Computed values

| crystal | space group | system | method | remark | result |
|---|---|---|---|---|---|
| InGaZnO4 (R3m) with Lu on 11.1% of the Ga sites (1.4×10²¹ cm⁻³) | - | crystal with Ga and Zn in separate layers, periodic array of neutral dopants, at the undoped r2SCAN lattice | r2SCAN meta-GGA | not checked against measurements | average relative lattice constant change expected on relaxing the supercell 0.464 %; relative change in lattice parameter c on relaxing the cell 0.491 %; linear strain transverse to c on releasing the cell constraint 0.450 %; solute lattice expansion coefficient (linear strain per solute number density) 3.40 Å3; calculated lattice-strain component of ΔEg upon doping -0.054 eV |
| cleavage of the Si–C bond in SiF3-CH2CH2SiH3 (model cluster for SiC or SiCO) by aqueous OH⁻ | - | extra explicit waters: 3, etchant: 1 M, mechanism: associative | LC-ωPBE-D3(BJ)/SMD//B3LYP-D4 | this method missed its lab check; the change with temperature is unreliable | log10 of the reaction rate per bond in 1/s from the Eyring equation at 80 °C with 1 M etchant -8.6 |
| O solute at the CSL-matched Cu(111)‖W(110) interface | - | one solute atom per 1.11 nm², with W strained -0.3% and -2.3% to fit a 10:8 surface-cell match at 5.3° rotation | GGA-PBEsol | the same calculation in r2SCAN missed its lab check; an idealized interface, with no sites tried inside the W; the conductor would break within itself first | change in Griffith work of interfacial separation per solute atom (Rice-Wang, negative if embrittling), solute on the copper fracture surface -0.47 eV |
| amorphous 2:1:3 indium-gallium-zinc oxide | - | O atom (bonded to 1 In, 1 Ga and 1 Zn; 3.33 Å from the defect) at an O vacancy holding one H (charge +1; as H on metal; the missing O was bonded to 2 In and 2 Zn; nearest metals Zn at 2.0 Å, In at 2.1 Å, In at 2.4 Å, Zn at 2.5 Å and Zn at 3.5 Å) | HSE06 on r2SCAN geometries | such values missed their lab check; a learned potential made the glass | oxygen-17 quadrupolar coupling C_Q 3.27 MHz |
| zircon-type hafnium silicate | - | F–La defect pair (FO–LaHf), charge state -1, total spin 1/2, point group approx. Cs | r2SCAN on HSE06 geometries | this charge is never the stable one | combined contribution of all fluorine atoms to the net spin magnetisation 0.00 electrons; combined contribution of all hafnium atoms to the net spin magnetisation 0.07 electrons; combined contribution of all lanthanum atoms to the net spin magnetisation 0.00 electrons; combined contribution of all oxygen atoms to the net spin magnetisation 0.40 electrons; combined contribution of all silicon atoms to the net spin magnetisation 0.53 electrons |
| yttrium-doped wurtzite ZnO (12.5% of the cation sites) with 6.25% compensating cation vacancies | - | 0 GPa, Zn39Y6O48 quasirandom supercell, single configuration, one polar domain | DFT-LDA | not checked against measurements | elastic stiffness constant C11 168 GPa; elastic stiffness constant C12 105 GPa; elastic stiffness constant C13 93 GPa; elastic stiffness constant C33 193 GPa; elastic stiffness constant C44 32 GPa |
| ordered Hf0.5Zr0.5O2 | Pc, monoclinic | Ti–Y defect pair (TiHf–YHf), polar orthorhombic phase, Hf and Zr in alternate (001) planes, charge 0, spin 1/2, about C1 symmetry, nucleus: Zr with 7 O at 2.03 to 2.25 Å, 3.18 Å from the atom with the most spin | HSE06 hybrid DFT | not checked against measurements; a lower, rearranged state exists | CQ(⁹¹Zr) -31.7 MHz; EFG asymmetry parameter η 0.72 |
| the gas-phase addition OsO4 + N2H4 → OsO3(NH2NH)(OH) | - | - | PW6B95-D3(BJ)//ωB97X-D3(BJ) | not checked against measurements; a species has a lower, rearranged form | ΔH of reaction at 298 K 43.0 kJ mol⁻¹ |
| complex of WCl5 with GeH3Cl produced in the gas-phase abstraction reaction between WCl6 and GeH3 | - | spin multiplicity 2 | ωB97M-V//ωB97X-D3(BJ) | not checked against measurements; strong spin-orbit coupling is left out | enthalpy change from the free reactants at 298 K -244.3 kJ mol⁻¹ |
| volume diffusion of beryllium in rhodium | - | - | r2SCAN meta-GGA | this method missed its lab check | migration energy of the substitutional beryllium–rhodium vacancy complex 1.21 eV; migration barrier of the Be interstitial or interstitialcy 2.32 eV |
| ZnO(10-10) (wurtzite, clean surface) | - | Zn atom (in C2H5Zn; bonded to C, and to O of the surface) of the adsorbed product of the step ZnEt2 → ZnEt* + Et*, θ = 0.75 nm⁻² | HSE06 ΔSCF on r2SCAN+rVV10 geometries | its lab check passed, but had no case like this; the product may have lower forms | Zn 2p3/2 binding energy shift relative to the substrate peak 1.49 eV |
| amorphous Si3N4 surface carrying 4.3 × 10¹⁴ NH2/cm² and 4.3 × 10¹⁴ NH/cm² | - | band of the C-H stretch of CH3 bonded to N (the highest in wavenumber of 3 such; 2 modes per cell) at the reacting site after the step N-H* + Hf(NMe2)4 → N-Hf(NMe2)3* + HNMe2, in-plane cell area of 1.2 nm² | r2SCAN+rVV10 | such values missed their lab check in r2SCAN+rVV10; one small patch, and a learned potential made the glass; the product may have lower forms | ω_harm (intensity-weighted mean) 3071 cm^-1; 0→1 transition wavenumber (Morse oscillator estimate) 2942 cm^-1; harmonic wavenumber with deuterium substituted for hydrogen 2265 cm^-1 |
| W(110), with half a layer of O in threefold hollows (2×1) | - | surface W atom (bonded to O and 10 W, and to Cl of the adsorbate; 1.2 Å below the adsorbate-free surface's top heavy atom; one of 3 alike) beside the adsorbed product of the step HfCl4 → HfCl3* + Cl*, coverage 0.88 per nm² | r2SCAN+rVV10 | the product may have lower forms | d_W-O 2.07 Å; shortest W–W bond length 2.64 Å; W-W bond length (max) 3.24 Å; r(W_surf–Cl_ads) 2.65 Å |
| zinc-blende indium phosphide | - | N–vacancy defect pair (NP–VP), charge 0, spin 1/2, about C1 symmetry, nucleus: P with 4 In at 2.54 to 2.58 Å, 6.64 Å from the atom with the most spin | PBEsol on HSE06 geometries | this charge is never the stable one; the isotropic part lacks core polarization; in a test radical the isotropic part was over 25% off the all-electron value | ³¹P isotropic hyperfine interaction a_iso 64.8 MHz; anisotropic part of the ³¹P hyperfine tensor, (A∥ − a_iso)/2 5.62 MHz |
| transition state of the gas-phase protolysis SiH3N(CH3)2 + HN(CH3)2 → SiH2(N(CH3)2)2 + H2 | - | reaction path with 2S+1 = 1 | ωB97X-D3(BJ) | - | length of the forming H–H bond 1.10 Å; Mayer bond order of the nascent H–H bond 0.48 |
| Bi monomer at an A step (square microfacet) on Ni(111) | - | - | transition-state theory on r2SCAN+rVV10 with RPBE's prefactor | this method missed its lab check on barriers | Γ_hop per path on the terrace at 25 °C 8.5e+09 s⁻¹; Γ_hop per path on the terrace at 100 °C 2.2e+10 s⁻¹ |
| low-density amorphous InGaZnO4 (5.24 g/cm³) | - | Zn atom (bonded to 4 O; 3.79 Å from the defect) at an O vacancy with one H 3.7 Å away (charge -1; as H on metal; the missing O was bonded to 1 In and 2 Zn; the metals nearest to the vacant site are In at 1.7 Å, Zn at 1.8 Å, Zn at 1.9 Å, Zn at 2.5 Å and Zn at 3.2 Å) | LAK on r2SCAN geometries | such values missed their lab check; a learned potential made the glass; metals trap two of the electrons, and in HSE06 such forms are almost never as stable as charge +1 | QCC C_Q for Zn-67 -28.6 MHz |
| amorphous SrTiO3 network | - | reaction Ti-O + HCl → Ti-Cl + H-O of one molecule with one Ti-O bond, single site picked for low TS energy, d(Ti–O) = 1.8 Å, attacked Ti coordination 5 O, leaving O coordination 2 Ti + 1 Sr, angles to the bond at that O = 95°, 143° | r2SCAN+rVV10 | this method missed its lab check on reaction energies; a learned potential made the glass; other bonds change too; the search is unsure in glasses with a metal; the molecule falls apart with no barrier; the attacked bond doesn't fully break | overall reaction energy from the free gas molecule and guest-free glass to the product (negative if downhill) -1.37 eV |
| amorphous InGaO_x (In/Ga = 1/2) | - | O atom (bonded to 3 Ga at 1.91 to 2.00 Å), defect-free quenched configuration #3 | LAK on r2SCAN geometries | such values missed their lab check; a learned potential made the glass | oxygen-17 quadrupolar coupling C_Q 5.23 MHz |
| amorphous InZnO_x (In/Zn = 5/1) | - | O atom (neighbours In at 2.07 Å (which has 5 O), In at 2.08 Å (5 O), In at 2.08 Å (6 O)), defect-free quenched configuration #6 | r2SCAN meta-GGA | not checked against measurements; a learned potential made the glass | initial-state contribution to the O 1s binding energy shift from the average over O atoms in the defect-free film -0.27 eV |
| the reaction CH3CHCHN(CH3)CH3* → N(CH3)2* + CH3CHCH* on Ni/Si-terminated NiSi(010) (axes b < a < c) | - | - | RPBE//rev-vdW-DF2 | not checked against measurements | ΔE_rxn (species adsorbed separately) -0.53 eV |
| clean GaSb (110) | - | reaction As(CH3)3(g) → As(CH3)2* + CH3* (dissociative adsorption; As(CH3)2 goes to the Sb atom and CH3 to the Ga atom) at two bonded surface atoms (bare Ga and bare Sb), A = 1.58 nm² per surface cell | r2SCAN+rVV10 | not checked against measurements | reactant adsorption energy (negative if bound) -1.13 eV; energy of the product at the best site found, relative to the separated reactants -1.02 eV |
| AlH3Cl* → AlH3* + Cl*, Al/Cu-terminated θ-CuAl2(101) | - | - | RPBE//rev-vdW-DF2 | - | intrinsic activation energy of the surface step, from the adsorbed reactant 0.16 eV |
| amorphous InZnO_x (In/Zn = 1/2) | - | O atom (bonded to 2 In and 2 Zn; 2.54 Å from the defect) at an O vacancy (charge +2; the missing O was bonded to 2 In and 2 Zn; nearest metals Zn at 1.9 Å, In at 1.9 Å, Zn at 2.0 Å, In at 2.5 Å and Zn at 3.0 Å) | HSE06 on r2SCAN geometries | such values missed their lab check; a learned potential made the glass; the sign means little, as η is near 1 | oxygen-17 quadrupolar coupling C_Q -2.18 MHz |
| tetragonal dimolybdenum nitride | I4_1/amd, tetragonal | freestanding 1.19-nm-thick (001)-oriented thin film, 18-layer slab | r2SCAN meta-GGA | this method missed its lab check on elements' work functions | workfunction ϕ 3.57 eV |
| amorphous In-Ga oxide (In:Ga = 1:5) | - | O atom (bonded to 3 Ga; 3.41 Å from the defect) at interstitial H (charge -1; as a hydroxyl; nearest metals Ga at 2.3 Å, Ga at 2.5 Å, Ga at 2.6 Å, Ga at 2.7 Å and Ga at 2.7 Å) | r2SCAN meta-GGA | such values missed their lab check; a learned potential made the glass; metals trap two of the electrons, and in HSE06 such forms are almost never as stable as charge +1; includes a lasting rearrangement of the glass | oxygen-17 quadrupolar coupling C_Q 5.12 MHz; EFG asymmetry parameter η 0.29 |
| baddeleyite-type hafnium oxide | - | Nb–Si defect pair (NbHf–SiHf), charge -1, spin 1, about C1 symmetry, nucleus: Hf with 7 O at 2.04 to 2.26 Å, 3.57 Å from the atom with the most spin | r2SCAN on HSE06 geometries | - | net unpaired spin inside the atomic Voronoi polyhedron 0.005 electrons |
| α-cristobalite SiO2(101) surface with 4.9 single silanol groups per nm² | - | band of the scissor of CH2 bonded to two C (mixed with the bend of CH bonded to two C and Ir; C-C stretch of CH bonded to two C and Ir; 3 modes per cell) at the reacting site after the step O-H* + Ir(MeCp)(chd) → O-Ir(chd)* + MeCpH (chd = 1,3-cyclohexadiene), in-plane cell area of 1.6 nm² | r2SCAN+rVV10 | such values missed their lab check in r2SCAN+rVV10; the product may have lower forms | ω_harm (intensity-weighted mean) 1464 cm^-1; harmonic wavenumber with deuterium substituted for hydrogen 1159 cm^-1 |
| amorphous 3:2:1 indium-gallium-zinc oxide | - | O atom (bonded to 1 Ga and 2 Zn; 3.07 Å from the defect) at an O vacancy with one H 2.8 Å away (charge -1; as H on metal; the missing O was bonded to 4 In; the metals nearest to the vacant site are In at 1.7 Å, In at 2.0 Å, In at 2.2 Å, In at 2.4 Å and Ga at 3.4 Å) | r2SCAN meta-GGA | not checked against measurements; a learned potential made the glass; it may ionize in a larger cell; metals trap two of the electrons, and in HSE06 such forms are almost never as stable as charge +1; without the cell's charged background, about 0.2 eV higher per unit of positive charge; with the core hole its sign may differ | initial-state contribution to the O 1s binding energy shift from the average over O atoms in the defect-free film -0.36 eV; O 1s BE shift (initial state only, same atom, defective minus pristine) 0.10 eV |
| wurtzite AlN | P63mc | Li on Al's site next to Y on Al's site, charge -1, spin 1/2, about Cs symmetry, nucleus: Y with 5 N at 2.15 to 2.70 Å, part of the defect, 2.16 Å from the atom with the most spin | HSE06 hybrid DFT | - | net unpaired spin inside the atomic Voronoi polyhedron 0.021 electrons; PAW-sphere s spin population of the atom 0.001 electrons; PAW-sphere p spin population of the atom 0.024 electrons; Nd↑ − Nd↓ in the atom's PAW sphere 0.023 electrons; f-projected spin magnetization within the atom's PAW sphere 0.006 electrons |
| tetragonal Ti2CN | I4_1/amd, tetragonal | Cd hopping between interstitial positions, chemically ordered alloy | r2SCAN meta-GGA | - | cadmium Bader net charge in the minimum-energy state -0.11 e; magnetic moment of Cd in the lowest-energy state 0 Bohr magnetons; relaxation volume in the lowest-energy state 27.4 Å3; minimum Cd-N distance in the ground state 2.11 Å; minimum Cd-Ti distance in the ground state 2.41 Å |
| amorphous Al2O3 on amorphous InGa3Zn2O8 | - | O atom (bonded to 2 Ga at 1.85 to 1.89 Å and 1 Zn at 2.05 Å; 4.7 Å from the defect's centre; 1.0 Å into the amorphous InGa3Zn2O8 from the interface) at N on O's site with added H (charge 0; 1.0 Å into the amorphous InGa3Zn2O8 from the interface) in a stack | PBEsol ΔSCF on HSE06 geometries | atoms' shifts narrowly missed their lab check; one small model of the interface | O 1s core-level shift (CLS) referenced to the same atom in the defect-free cell 0.01 eV; initial-state O 1s binding energy shift relative to the same atom in the defect-free structure 0.01 eV; O 1s ΔBE, final-state part (with defect minus without, same atom) 0.00 eV |